DFT results

With HISS + one-dimensional multiphonon theory with HSE06 coupling, we obtain for a P substitutional on O (P_O) in β-gallium oxide (O site in a shell of 4 Ga, mean radius 2.01 Å, charge states +4 and +3 with net moments of 1 μB and 0 μB respectively) (remark: it has rearranged away from the named sites; one charge is never the lowest (negative U); the same atoms are lower as another defect; an unsure charge correction; one vibration describes it poorly; other routes probably dominate; such values missed their lab check badly, and real capture can be far faster) a direct multiphonon electron capture cross-section at 300 K, charge state +4 of 3.5e-20 cm².

With DD-r²SCAN, we obtain for Mg on Si's site next to Si on N's site in beta-Si3N4 in P63/m (on the N site with 3 Si neighbours at a mean 1.73 Å, net spin 1 μB at charge 0 and 0 μB at charge -1, in a metastable form at charge 0) (remark: it has rearranged away from the named sites; such values missed their lab check) a vertical emission energy for radiative electron capture at charge state 0 of 1.78 eV, a vertical electron photoionization energy of the defect in charge state -1 of 3.94 eV, a vertical emission energy for radiative capture of a hole by the defect in charge state -1 of 3.01 eV and an E_opt (vertical), hole photoionization to the valence band from charge 0 of 5.17 eV.

With optB88-vdW//rev-vdW-DF2, we obtain for H2O* + F* -> HF* + OH* on Ir (100) (remark: the same calculation in rev-vdW-DF2 missed its lab check; a lower minimum lies just before the saddle; the top lies below the separated reactants or products) an activation barrier from reactants adsorbed at infinite separation of -0.14 eV.

Calculations on a self-supporting film (orientation (100), thickness 0.8 nm) of copper dialuminide (CuAl2) in I4/mcm (8-atomic-layer slab with two Al-terminated surfaces, each cleaved 1.09 Å above the underlying Al layer, top side carrying an ordered N adlayer of 3.5 × 10¹⁴ atoms/cm²) with r2SCAN meta-GGA (remark: partly reconstructed from the ideal cut) yield a relaxed interlayer spacing d_1,2 (layers numbered from the top) of 0.956 Å, a relaxed interlayer spacing d_2,3 (layers numbered from the top) of 1.249 Å and a relaxed interlayer spacing d_3,4 (layers numbered from the top) of 0.734 Å.

Calculations on an O atom (neighbours Zn at 2.01 Å (which has 5 O), In at 2.20 Å (6 O), In at 2.21 Å (6 O), In at 2.22 Å (4 O); 2.66 Å from the defect) at an O vacancy holding two H (charge 0; as two H on metals; the missing O was bonded to 3 In and 1 Zn; nearest metals In at 2.0 Å, Zn at 2.1 Å, In at 2.2 Å, In at 2.3 Å and Zn at 3.6 Å) in amorphous InGaZnO_x (In/Ga/Zn molar ratio 2/1/2) with HSE06 on r²SCAN geometries (remark: such values missed their lab check; a learned potential made the glass) yield a ¹⁷O C_Q of 3.32 MHz and an electric field gradient asymmetry parameter of 0.65.

Calculations on C replacing Si at the NiSi2(111)/TiN(111) coincidence interface (Si-terminated NiSi2, Ti-terminated TiN) (area per solute 0.88 nm², supercell with 7:12 surface cells, rotation angle 10.9°, in-plane strains in TiN of -2.8% and -2.8%) with GGA-PBEsol (remark: not checked against measurements; an idealized interface, with no sites tried inside the TiN) yield a segregation energy from its most stable form, off the lattice sites beside an empty Si site, in bulk NiSi2 (negative if bound) (most stable site) of -2.21 eV.

With r²SCAN+rVV10, we obtain for a shorted capacitor of polar (Pca21) ZrO2 (001) between Ti-ended TiN(111) electrodes (8 cation planes thick, rock-salt TiN strained to fit the film, abrupt single-domain model, polarization counted from cubic fluorite, with 1/2 O added and 1/2 H added for each outermost cation at its top interface, polarized away from the top interface, planes counted from the interface that the polarization points away from) (remark: not checked against measurements) a plane-resolved DOS at E = EF in cation plane no. 1 of 0.049 per eV per cation, a plane-resolved DOS at E = EF in cation plane no. 2 of 0.0058 per eV per cation, a plane-resolved DOS at E = EF in cation plane no. 3 of 0.00083 per eV per cation, a plane-resolved DOS at E = EF in cation plane no. 4 of 0.0014 per eV per cation, a plane-resolved DOS at E = EF in cation plane no. 5 of 0.0064 per eV per cation and a plane-resolved DOS at E = EF in cation plane no. 6 of 0.065 per eV per cation.

With r²SCAN+rVV10, we obtain for the band of the O-H stretch of OH bonded to Ta (one mode per cell) at the reacting site after the step Ta-O-H* + HfCl4 → Ta-O-HfCl3* + HCl (earlier: TaCl5 binds at O-H and loses Cl as HCl, then H2O replaces the grafted group's Cl with OH, releasing HCl (four times)) on α-cristobalite SiO2(101) surface with 4.9 single silanol groups per nm² (slab model with a cell area of 1.6 nm²) (remark: the product may have lower forms) an average length of the stretching bonds of 0.961 Å and a Cartesian interatomic force constant along the bond of 50.5 eV/Å².

Calculations on the fourth intermediate in the aqueous cleavage of the Si-N bond of Si(NH2)F2-N(SiH3)2 (a cluster model of silicon nitride) by HF2⁻ with NH4⁺ (3 further explicit waters, etchant at 1 mol/L, its parts already together, associative path; at this point: adduct) with ωB97M-V/SMD//B3LYP-D4 yield a WBI(Si–N_leaving) of 0.43, a central Si atomic charge (IAO) of 1.95 e and an intrinsic atomic orbital (IAO) charge of the departing nitrogen of -1.10 e.

Calculations on vacancy-mediated migration of Co in hafnium carbide (HfC) in Fm-3m (replacing hafnium, with a hafnium-site vacancy as its partner) with r2SCAN meta-GGA yield a Bader charge of Co in the lowest-energy configuration of 0.75 e, a magnetic moment of the cobalt atom in the minimum-energy configuration of 0 μ_B, a relaxation volume in the lowest-energy state of -5.0 Å^3 and a d_min(Co-C) in the lowest-energy configuration of 2.05 Å.

Calculations on the band of the umbrella of CH3 bonded to Al (one mode per cell) at the reacting site after the step AlMe2(OiPr) → AlMe(OiPr)* + Me* on Ru(0001) with no preadsorbed species (slab model with a cell area of 1.0 nm²) with r²SCAN+rVV10 (remark: not checked against measurements; the product may have lower forms) yield an integrated IR absorption intensity per cell, polarised along the surface normal of 5.2 km/mol.

With HSE06 hybrid DFT, we obtain for a Hf–H defect pair (Hf_Al–H_i) in α-alumina (charge -1, spin 1/2, about C1 symmetry, nucleus: O with 4 Al at 1.84 to 1.98 Å, 3.2 Å from the atom with the most spin) an integrated p spin density inside the atomic PAW sphere of 0.007 electrons.